Simulation summary

With RPBE//rev-vdW-DF2, we obtain for Si₂H₆* → SiH₃SiH₂* + H* on Ru(0001) precovered with 5.9 Cl/nm² (1.02 nm² cell) an energy of the transition state relative to the gas-phase reactant of -1.19 eV.

Calculations on Ir(PF₃)₄ adsorbed on Ir(111) already carrying 5.0 O adatoms per square nanometre (1.61 nm² cell) with rev-vdW-DF2 (remark: a pose with a barely broken bond is lower; an adsorbed state may be short-lived) yield a net Bader charge on the adsorbate of -0.20 e, a work function change on adsorption of -0.05 eV and a highest harmonic wavenumber of the adsorbate of 876 cm-1.

Calculations on the aqueous cleavage of the Ti-O bond of Ti(OSiH3)2(OH)-OSiH3 (a cluster model of a silicate of Ti) by water (3 further explicit waters, in pure water, hydrolysis) with LC-ωPBE-D3(BJ)/SMD//B3LYP-D4 (remark: this method missed its lab check; the change with temperature is unreliable; the metal has fewer neighbors than in many solids, so may react far more easily than its film; the metal may hold too few waters; ωB97M-V's barriers on metals are below measured ones; forms with a further bridge, which can be much lower, were left out) yield a log10 of the Eyring rate per bond in s⁻¹ (80 °C, in pure water) of 3.5 and a log10 of the Eyring rate per bond in s⁻¹ (160 °C, in pure water) of 3.4.

With DD-r2SCAN, we obtain for a C_Si-C_Si pair in c-silicon (net spin 0 μB at charge 0 and 1 μB at charge -1) (remark: the spin is unsure; may be a broken-symmetry spin state; the pair isn't bound at some charges; such barriers missed their lab check, and real ones can be far lower) a Marcus capture barrier (hole capture at charge -1) of 0.67 eV.

Calculations on the band of the wag of NH2 bonded to Hf and Si (mixed with the skeletal bend at Si bonded to four N; the lower in wavenumber of 2 such; one mode per cell) at the reacting site before the step N-H* + N-Hf(NH2)3* → (N)2Hf(NH2)2* + NH3 (earlier: HfCl4 binds at N-H and loses Cl as HCl, then NH3 replaces the grafted group's Cl with NH2, releasing HCl (three times)) on β-Si₃N₄(0001) with 6.0 NH₂/nm² and 6.0 NH/nm² (1.5 nm² cell) with rev-vdW-DF2 (remark: such values missed their lab check in r2SCAN+rVV10; less sure, as it couples to atoms that were held) yield a harmonic wavenumber of 754 cm-1.

With r2SCAN ΔSCF, we obtain for a Zr atom (bonded to 6 O at 2.08 to 2.25 Å and 1 N at 2.72 Å; 1.9 Å from the defect's centre; 2.7 Å into the amorphous ZrO2 from the electrode's outer plane) at an O vacancy (2.0 Å into the amorphous ZrO2 from the electrode's outer plane) in a stack of amorphous ZrO2 between TiN(001) electrodes with 5.2 more O per nm² (remark: atoms' shifts narrowly missed their lab check; one small model of the interface; includes a wider rearrangement of the stack; atoms move off their sites; the defect has rebonded away from its first site; a final state screened by an electron from the metal, up to 1 eV under the poorly screened one; the oxide's binding energies are probably too high) a difference of the Zr 3d binding energy from that of gaseous ZrF4 (the solid's counted from the Fermi level, and the gas's from the vacuum level) of -8.96 eV.

With r2SCAN on r2SCAN+rVV10 geometries, we obtain for a C atom (bonded to H and 2 C, and to Co of the surface; one of 4 alike) of intact adsorbed CoCp2 on adsorbate-free Co(0001) (coverage 1.19 per nm²) (remark: partly dissociated, with a bond stretched by over 18%; at best metastable, as a reacted form is lower) a Bader charge of C (ground state) of -0.15 e, a Bader charge of C (with the core hole, counting its charge) of -1.26 e, an adsorbate's gain of Bader electrons with the core hole (which overstates the charge transfer) of 0.80 and a range of the initial-state C 1s shifts over the like atoms (highest less lowest) of 0.22 eV.

With HSE06, we obtain for a Mg_Al-Ge_Al pair in wurtzite aluminum nitride (charge +1, spin 1/2, about Cs symmetry, nucleus: N with 3 Al at 1.91 Å and 1 Mg at 2.20 Å, with the most spin) an isotropic ¹⁴N hyperfine coupling a of 16.7 MHz, an axial ¹⁴N hyperfine coupling b (A∥ = a + 2b) of 30.9 MHz, a quadrupole coupling eQVzz/h of ¹⁴N of 5.18 MHz, a field-gradient asymmetry η of 0.00, a net spin on the atom (in its Voronoi cell) of 0.651 electrons and a net s spin on the atom (in its PAW sphere) of 0.014 electrons.

With r2SCAN on r2SCAN+rVV10 geometries, we obtain for an O atom (bonded to C, and to 2 La of the surface) of intact adsorbed acetic acid on (0001) face of hexagonal-phase La₂O₃ after hydroxylation, with OH at an areal density of 10.0 nm⁻² (coverage 0.83 per nm²) (remark: one of several forms of this termination; the surface is metastable, as it has a lower form; at best metastable, as a reacted form is lower; a bond of the surface opens; a little less sure, as it converged slowly) a Bader charge of O (with the core hole, counting its charge) of -0.76 e and an adsorbate's gain of Bader electrons with the core hole (which overstates the charge transfer) of 0.27.

With r2SCAN molecular dynamics, we obtain for the recoil ejection of O from the surface of O-modified Ge(100) (0.8 O atoms/nm² added to the clean p(2×2) buckled-dimer surface) (kick along the outward normal to the O atom, which has 2 O-Ge bonds to the surface and is outermost, 1.28 nm² cell at 0 K, one trajectory after a recoil of 7.036 eV) a rise of the O (at 82.37 fs) of 3.52 Å.

Calculations on the band of the antisymmetric Al-O stretch of O bonded to three Al and Mo (the higher in wavenumber of 2 such; one mode per cell) at the reacting site after the step MoF6 → MoF5* + F* on clean α-Al₂O₃(0001) surface (1.4 nm² cell) with HSE06-D3(BJ) (remark: not checked against measurements; the product may have lower forms) yield an infrared intensity (per cell, field normal to the surface) of 1.3 km/mol.

With a mean-field microkinetic model on optB88-vdW//rev-vdW-DF2 (worse than guessing on published processes), we obtain for thermal ALD of Ni on Ni(111) from Ni(dmap)2, then AlH3(N(CH3)3) (doses: 10 Pa for 2 s then 100 Pa for 10 s, with 5 s purges, dmap: 1-dimethylamino-2-propoxide) (remark: this model missed its lab check; the model has no sink for the precursor's carbon, so any that stays limits growth; the cycles deposit an excess of the co-reactant's metal, off the film's composition, with solid Al2O3 favoured; the co-reactant alone keeps depositing its own metal; the precursor alone deposits more if its residues can form a compound) a net Ni growth per cycle (200 °C) of 0.28 atoms/nm² and a net Ni growth per cycle (300 °C) of 7.8 atoms/nm².

With transition-state theory on rev-vdW-DF2 with r2SCAN+rVV10's prefactor, we obtain for a single Nb adatom on uncoated NiAl(110) (remark: the same calculation in r2SCAN+rVV10 missed its lab check on barriers) a rate per path of hopping in the second easiest direction (25 °C) of 0.0018 s⁻¹, a rate per path of hopping in the second easiest direction (100 °C) of 2.3 s⁻¹, a rate per path of hopping in the second easiest direction (250 °C) of 8100 s⁻¹ and a rate per path of hopping in the second easiest direction (400 °C) of 760000 s⁻¹.

Calculations on an Y_Hf-Ti_Hf pair in monoclinic hafnium oxide (charge 0, spin 1/2, about C1 symmetry) with HSE06 (remark: a lower, rearranged state exists) yield a net spin on all the Hf atoms of -0.03 electrons, a net spin on all the O atoms of 1.04 electrons, a net spin on all the Ti atoms of -0.02 electrons and a net spin on all the Y atoms of 0.01 electrons.

With r2SCAN+rVV10//rev-vdW-DF2, we obtain for the reaction Cu(hfac)2* → Cu(hfac)* + hfac* on Al/Cu-terminated θ-CuAl2(101) (hfac: hexafluoroacetylacetonate) (remark: the same calculation in rev-vdW-DF2 missed its lab check; a bond is so stretched that an adsorbate may be little more than its pieces; the program warned about an electronic state; it probably has a faster way to split; no saddle was found on the path; further bonds break past the saddle) an energy of the proposed path's top above the adsorbed reactant of 0.03 eV.

Calculations on the fragmentation of surface-bound SiH₃N(CH₃)₂ into surface-bound N(CH₃)₂ and SiH₃ on silicon-terminated NbSi₂(10-12) with 13.7 predeposited silicon atoms per square nanometer (1.53 nm² cell) with RPBE//rev-vdW-DF2 (remark: the surface itself rearranges; the layer has a lower arrangement that the search missed) yield an activation barrier from the adsorbed reactant of 0.55 eV.

Calculations on gas-phase silyl group transfer between MoF₅ and SiH₂Cl₂ producing Mo(SiHCl₂)F₄ and HF with r2SCAN-D4//ωB97X-D3(BJ) (remark: not checked against measurements) yield a reaction enthalpy at 298 K of 84.4 kJ/mol.

With LDA on r2SCAN+rVV10 geometries, we obtain for a freestanding Hf₀.₅Zr₀.₅O₂ membrane with (101) faces and 8 cation layers, derived from the centrosymmetric Pbcn polymorph (indexed on a 4.9 × 5.7 × 5.2 Å cell, Hf and Zr in alternate planes, with 2 H2O taken up on each face per 41 Å² cell) (remark: not checked against measurements; it may have no barrier to the lower form; sensitive to the arrangement of H; only metastable) a magnitude of the difference between its faces' vacuum levels of 0.12 eV.

Calculations on a Fᵢ-Si_C pair in 4H-silicon carbide (P6₃mc) (on the hexagonal site of C, net spin 0 μB at charge +1 and 1 μB at charge 0, in a metastable form at charge +1) with DD-r2SCAN (remark: one charge is never the lowest (negative U); such values missed their lab check) yield a relaxation energy (charge +1, from the geometry of charge 0) of 1.54 eV.

Calculations on an O atom (bonded to 3 In and 1 Ga at 1.97 to 2.23 Å) in amorphous indium-gallium oxide (2:1 In:Ga) (defect-free, quenched sample 8) with HSE06 on r2SCAN geometries (remark: such values missed their lab check; a learned potential made the glass) yield a quadrupole coupling C_Q of ¹⁷O of 1.69 MHz.

With collision-limit rate theory on PW6B95-D3(BJ)//ωB97X-D3(BJ), we obtain for the reaction of ScBrF₂ with HF to form ScF₃ and HBr in the gas phase (remark: the same calculation in ωB97M-V missed its lab check on rates; no saddle was found, and the real rate may be far lower) a log10 of an upper bound on the rate constant in cm³ molecule⁻¹ s⁻¹ (100 °C, high-pressure limit) of -9.3, a log10 of an upper bound on the rate constant in cm³ molecule⁻¹ s⁻¹ (200 °C, high-pressure limit) of -9.3, a log10 of an upper bound on the rate constant in cm³ molecule⁻¹ s⁻¹ (300 °C, high-pressure limit) of -9.3 and a log10 of an upper bound on the rate constant in cm³ molecule⁻¹ s⁻¹ (400 °C, high-pressure limit) of -9.2.

With HSE06, we obtain for the point defect Se_O in beta-gallium oxide (C2/m) (on the O site with 3 Ga neighbours at a mean 1.91 Å, net spin 1 μB at charge +3 and 0 μB at charge +2) (remark: one charge is never the lowest (negative U); such values missed their lab check) an emission width at 0 K (electron capture at charge +3) of 0.53 eV.

Calculations on a Cl atom (bonded to Hf; accepting 2 H bonds from N; one of 4 alike) of intact adsorbed HfCl4 on TiN(111) with a complete NH monolayer at the would-be N positions (coverage 1.08 per nm²) with RPBE ΔSCF on r2SCAN+rVV10 geometries (remark: not checked against measurements; an idealized termination) yield a core-level Cl 2p3/2 binding-energy shift (relative to Cl bonded to Hf in gaseous HfCl4, after adding the adsorbate-free surface's work function) of -5.61 eV.

Calculations on the O atom (of those within 4 Å) whose 1s level changes most at an O vacancy holding one H (charge -1; with two electrons trapped on metals) in amorphous indium-zinc oxide (2:1 In:Zn) with r2SCAN ΔSCF (remark: not checked against measurements; a learned potential made the glass; without the cell's charged background, about 0.2 eV higher per unit of positive charge; most sites may ionize in a larger cell; some sites aren't minima in HSE06; some sites include a lasting rearrangement of the glass; most sites are probably less stable than at charge +1) yield a core-level O 1s binding-energy shift (relative to its element's mean in the defect-free film, mean over 22 sites) of -0.32 eV, a core-level O 1s binding-energy shift (relative to its element's mean in the defect-free film, lowest of 22 sites) of -1.08 eV, a core-level O 1s binding-energy shift (relative to its element's mean in the defect-free film, highest of 22 sites) of 0.21 eV, a core-level O 1s binding-energy shift (relative to its element's mean in the defect-free film, mean over the 4 sites where it's bonded to 2 In and 1 Zn) of -0.80 eV, a core-level O 1s binding-energy shift (relative to its element's mean in the defect-free film, mean over the 6 sites where it's bonded to 3 In) of -0.54 eV and a core-level O 1s binding-energy shift (relative to its element's mean in the defect-free film, mean over the 3 sites where it's bonded to 3 In and 1 Zn) of 0.10 eV.

With r2SCAN+rVV10, we obtain for the band of the Si-O stretch of O bonded to Hf and Si (mixed with the Hf-O stretch of O bonded to Hf and Si; one mode per cell) at the reacting site before the step Hf-O-H* + AlMe3 → Hf-O-AlMe2* + CH4 (earlier: HfCl4 binds at O-H and loses Cl as HCl, then H2O replaces the grafted group's Cl with OH, releasing HCl (three times)) on (101)-oriented alpha-cristobalite SiO₂ with 4.9 Q3 Si-OH surface sites per nm² (1.6 nm² cell) (remark: not checked against measurements) an infrared intensity (per cell, field normal to the surface) of 430 km/mol.

With rev-vdW-DF2, we obtain for SiH3 adsorbed on Si-terminated tetragonal WSi2(112) precovered with 7.2 Si per nm² (1.24 nm² cell) (remark: the surface itself rearranges) a net Bader charge on the adsorbate of 0.14 e, a work function change on adsorption of -0.20 eV and a highest harmonic wavenumber of the adsorbate of 2157 cm-1.

With optB88-vdW//rev-vdW-DF2, we obtain for the reaction cyclo[CH2CH2CH2CH2CH2CH2CH2CH2]* → cyclo[CH2CH2CH2CH2CH2CH2CH2CH]* + H* on Al/Cu-terminated η2-CuAl(001) (axes b < c < a) (remark: the same calculation in rev-vdW-DF2 missed its lab check) an activation barrier from the adsorbed reactant of 1.48 eV and an energy of the transition state relative to the gas-phase reactant of 0.77 eV.

With r2SCAN+rVV10//rev-vdW-DF2, we obtain for adsorbed SiCl₂OH splitting into adsorbed SiCl₂ and OH on tetragonal MoSi₂(110) with Mo/Si termination (remark: not checked against measurements) a reaction energy (each species adsorbed separately) of 0.23 eV.

With ωB97M-V//ωB97X-D3(BJ), we obtain for gaseous TiCl4(py) (name: tetrachloro(pyridine)titanium) a Ti 3d share of the extra electron's orbital in the relaxed anion of 76 %, a Cl 3p share of the extra electron's orbital in the relaxed anion of 16 %, a share of the extra electron's orbital in the relaxed anion that lies outside the free atoms' occupied shells of 7 % and a root-mean-square radius of the extra electron's orbital in the relaxed anion of 1.3 Å.

With r2SCAN-D4//ωB97X-D3(BJ), we obtain for the gas-phase reaction Ru(C2H5)Cp(CO)2 + Si(NH2)4 → Ru(C2H5)(NH2)(CO)2 + Si(NH2)3(cyclo[CHCHCHCHCH]) (second reactant: a molecular model of an amino group; surface modeled: silicon nitride) (remark: not checked against measurements) a reaction enthalpy at 298 K of 233.0 kJ/mol.

Calculations on Zr(CH3O)(MeCp) adsorbed on Si-terminated ZrSi2(021) (axes c < a < b) with rev-vdW-DF2 yield a C-O bond length within the adsorbate of 1.42 Å.

With HSE06 on r2SCAN geometries, we obtain for amorphous In₂O₃ with one added Ag atom (Fermi level at mid-gap) (remark: not checked against measurements; a learned potential made the glass) a most stable charge state of 2 e.